Relaxed structures from a DFT study of the reaction Co* + BF3(g) → [1 B in Co's place, with 1 F adsorbed]* + CoF2(g) at a top Co atom (originally bonded to 5 O) on bare CoO(100)

They can include metastable forms and reference structures, such as a clean host or a free molecule. Learned potentials proposed many of the starting structures, and made any amorphous part.

A slab (BCo63FO64, net moment 3 μB), relaxed in r2SCAN+rVV10 with the first 32 atoms held:
129
Lattice="11.9444 0 0 2.9861 11.9028 0 0 0 25" pbc="T T F"
Co 1.493 1.45 6.023
Co 4.479 1.45 6.024
Co 7.465 1.45 6.023
Co 10.451 1.45 6.024
O 2.986 2.96 6
O 5.972 2.96 6
O 8.958 2.96 6
O 11.944 2.96 6
Co 1.493 4.425 6.023
Co 4.479 4.425 6.024
Co 7.465 4.425 6.024
Co 10.452 4.425 6.024
O 2.986 5.935 6
O 5.972 5.935 6
O 8.958 5.935 6
O 11.944 5.935 6
Co 4.479 7.401 6.023
Co 7.465 7.401 6.024
Co 10.451 7.401 6.024
Co 13.438 7.401 6.024
O 2.986 8.911 6
O 5.972 8.911 6
O 8.958 8.911 6
O 11.944 8.911 6
Co 4.479 10.377 6.023
Co 7.465 10.377 6.024
Co 10.451 10.377 6.023
Co 13.438 10.377 6.024
O 2.986 11.887 6
O 5.972 11.887 6
O 8.958 11.887 6
O 11.944 11.887 6
Co 2.982 0.021 8.105
Co 5.966 0.026 8.1
Co 8.955 0.023 8.095
Co 11.943 0.02 8.101
O 1.48 1.508 8.118
O 4.464 1.52 8.118
O 7.457 1.518 8.11
O 10.438 1.512 8.115
Co 2.966 2.995 8.102
Co 5.973 2.994 8.084
Co 8.95 3.003 8.105
Co 11.942 3 8.101
O 4.454 4.503 8.095
O 7.468 4.485 8.117
O 10.461 4.484 8.121
Co 2.994 5.989 8.092
Co 5.971 5.976 8.083
Co 8.955 5.971 8.093
Co 11.954 5.971 8.114
O 4.466 7.475 8.121
O 7.449 7.483 8.111
O 10.459 7.457 8.111
Co 11.952 8.942 8.099
Co 2.986 8.959 8.103
Co 5.978 8.962 8.119
Co 8.966 8.954 8.095
O 4.488 10.43 8.133
O 7.461 10.448 8.123
O 13.442 10.434 8.117
O 10.454 10.451 8.099
O 1.523 4.518 8.152
O 13.479 7.435 8.174
O 5.905 5.979 10.138
O 2.978 0.018 10.216
O 8.939 0.048 10.198
O 11.935 0.001 10.196
O 5.969 0.059 10.208
Co 1.474 1.492 10.23
Co 4.457 1.517 10.23
Co 7.455 1.53 10.221
Co 10.425 1.508 10.225
O 2.962 3.003 10.197
O 5.948 3.009 10.19
O 8.902 3.023 10.219
O 11.907 2.959 10.186
Co 4.495 4.429 10.168
Co 10.416 4.491 10.228
O 8.94 5.969 10.17
O 11.939 5.977 10.22
Co 4.517 7.498 10.21
Co 7.479 7.473 10.199
Co 10.463 7.476 10.222
O 3.013 8.897 10.213
O 8.989 8.991 10.175
O 11.939 8.983 10.169
Co 7.479 10.446 10.242
Co 13.432 10.441 10.222
Co 10.452 10.467 10.212
Co 1.407 4.449 10.309
Co 7.393 4.548 10.251
Co 13.428 7.466 10.304
O 5.999 8.965 10.297
Co 4.479 10.425 10.258
O 2.949 5.878 10.608
B 3.714 5.831 11.817
O 4.29 7.004 12.217
O 7.703 7.555 12.202
Co 11.931 0.042 12.311
Co 3.009 0.108 12.303
Co 5.957 0.147 12.322
Co 8.942 0.112 12.318
O 1.488 1.446 12.325
O 10.406 1.541 12.331
O 4.471 1.642 12.322
Co 11.75 3.022 12.326
Co 2.749 3.066 12.313
Co 5.954 3.065 12.293
Co 8.852 3.099 12.298
O 10.281 4.506 12.32
O 4.117 4.599 12.291
Co 9.041 6.07 12.259
Co 12.091 6.073 12.332
O 10.514 7.503 12.293
O 13.318 7.681 12.332
Co 2.89 8.94 12.292
Co 9.047 9.047 12.299
Co 11.916 9.077 12.31
O 4.423 10.361 12.328
O 10.452 10.533 12.33
O 13.425 10.544 12.301
O 7.502 10.577 12.336
O 7.444 1.598 12.35
O 1.193 4.368 12.384
O 7.238 4.614 12.358
Co 6.053 9.142 12.457
Co 6.216 6.355 12.726
F 5.913 7.929 13.969
